DFT results

monoclinic aluminum tungsten oxide (AlWO4) (space group No. 12), (11-1) surface plane
functional: r2SCAN+U
surface energy: 1.6 J/m²

tetragonal silver beryllium tin telluride (Ag2BeSnTe4) (space group No. 121)
functional: r2SCAN+rVV10
volume: 30 Å³ per atom

orthorhombic Mo13Cr3 intermetallic (space group No. 38)
functional: r2SCAN
remark: 45% if the elements aren't told apart
share of the equilibrium shape on its main form of face: 31 %

MoTe2 (space group P21/m), (001) surface
functional: r2SCAN+rVV10
surface energy: 0.2 J/m²

tetragonal NiCdIn4 intermetallic (space group No. 140), (100) surface plane, spin-unpolarized
functional: r2SCAN
surface energy: 0.6 J/m²

rhombohedral strontium promethium sulfide (SrPm4S5) (space group No. 166)
functional: r2SCAN
volume: 24 Å³ per atom

monoclinic nickel rhodium germanide (Ni3RhGe4) (space group No. 11), (012) surface plane, spin-unpolarized
functional: RPBE
surface energy: 1.0 J/m²

rhombohedral zirconium tin sulfide (ZrSn15S32) (space group No. 166)
functional: r2SCANh
calculated band gap with spin-orbit coupling: 1.96 eV
density: 4.26 g/cm³
energy above competing phases: 17 meV/atom

Zn2Ge2AsP3 (space group C2)
functional: HSE06 with spin-orbit coupling where it matters, averaged at 300 K, over all directions
mean hole mass in HSE06: 0.40 mₑ

orthorhombic tantalum germanide (Ta5Ge) (space group No. 65)
functional: r2SCAN
shear modulus: 64 GPa
Young's modulus: 175 GPa

tetragonal molybdenum manganese boride (Mo2MnB2) (space group No. 127), (201) surface plane
functional: r2SCAN
work function: 4.6 eV

CsSnS3 (space group P-1), (11-1) surface
functional: r2SCAN
surface energy: 0.2 J/m²

orthorhombic silver gallium disulfide
functional: r2SCAN
formation energy: -0.6 eV per atom
expt.: AgGaS2 (I-42d): formation enthalpy -0.7846 eV/atom (298 K, EMF)

hexagonal rubidium scandium oxide (RbScO2) (space group No. 194)
functional: r2SCAN
density-of-states mass of the electrons: 1.56 mₑ
density-of-states mass of the holes: 10.33 mₑ
electrons' least distance to the next band, among the states near their edge: 0.43 eV
electron mass in the lightest direction: 0.65 mₑ
electron mass in the heaviest direction: 0.78 mₑ
distance from the electrons' edge to the other spin's: 0.00 eV

tetragonal TaPt intermetallic (space group No. 123), (100) surface plane
functional: r2SCAN
work function: 4.4 eV

monoclinic Mn6Fe7 intermetallic (space group No. 12)
functional: r2SCAN
density: 7.32 g/cm³
energy above competing phases: 100 meV/atom
cohesive energy: 3.90 eV/atom
states at Fermi level: 0.72 per eV per atom

hexagonal Sc3SiN2 (space group No. 194)
functional: r2SCAN+rVV10
volume: 14 Å³ per atom

orthorhombic copper vanadium oxide (Cu3VO6) (space group No. 36)
functional: r2SCAN+U
volume: 13 Å³ per atom

tetragonal Zn2SnSiP4 (space group No. 82), Cu-on-Zn substitution
functional: r2SCAN, against HSE06's band edges
defect's acceptor level, above the valence-band top: 0.52 eV
defect's deepest level, from the nearer band edge: 0.52 eV

monoclinic magnesium mercury beryllium sulfide (Mg18Hg17BeS36) (space group No. 5)
functional: r2SCAN
shear modulus: 18 GPa
Young's modulus: 49 GPa

orthorhombic titanium germanide (TiGe) (space group No. 62)
functional: r2SCAN+rVV10
shear modulus: 81 GPa
Young's modulus: 203 GPa

Fe2CoPdPt4 (space group P4mm)
functional: r2SCAN
calculated band gap: 0.0 eV

orthorhombic Ni5IrGa2 intermetallic (space group No. 55)
functional: r2SCAN
density: 11.08 g/cm³
energy above competing phases: 22 meV/atom
cohesive energy: 4.76 eV/atom
states at Fermi level: 0.66 per eV per atom

L10 FeNi (space group P4/mmm)
functional: PET-OMATPES scaled to r2SCAN, in a cluster expansion on structures that the potential relaxed and DFT didn't
disordering temperature by a learned potential's cluster expansion, scaled to DFT: 1060 K
temperature of full disorder by a learned potential's cluster expansion, scaled to DFT: 1080 K
share of antisites at 1000 K by a learned potential's cluster expansion, scaled to DFT: 13.4 %
ordering energy by a learned potential's cluster expansion, scaled to DFT: 64 meV per atom

Ca2Mg(CO3)3 (space group P31c)
functional: r2SCAN+rVV10
net magnetic moment: 0.0 μB per atom

orthorhombic Dy4NiRh3 intermetallic (space group No. 47)
functional: r2SCAN
bulk modulus: 113 GPa

tetragonal yttrium aluminum carbide (Y5Al3C4) (space group No. 127)
functional: r2SCAN
surface energy of the lowest termination of the easiest face at the C-rich limit: 1.13 J/m²
work function of the lowest termination of the easiest face at the C-rich limit: 3.07 eV

Pd2Al (space group Cmmm)
functional: r2SCAN
formation energy: -0.7 eV per atom

rhombohedral K2Sn2O3
functional: HSE06
net magnetic moment: 0.0 μB per atom

tetragonal NiPd2 intermetallic (space group No. 139), neutral Pd vacancy
functional: r2SCAN with the RPA's correction
energy of a vacancy of Pd with the RPA's correction: 1.83 eV

rhombohedral lead iron tin telluride (Pb3FeSn12Te16) (space group No. 160), (11-20) surface plane
functional: r2SCAN+rVV10
surface energy: 0.5 J/m²

orthorhombic CaPdIn intermetallic (space group No. 62)
functional: r2SCAN
shear modulus: 25 GPa
Young's modulus: 66 GPa